| formula | space group | theory | result |
|---|---|---|---|
| LiCd2AlS4 | P2_1 | r²SCAN+rVV10 | calculated smallest direct band-gap energy Eg,dir 2.37 eV |
| MgPd2Ga | Fm-3m | r2SCAN meta-GGA | mean atomic volume 14.9 Å^3/atom |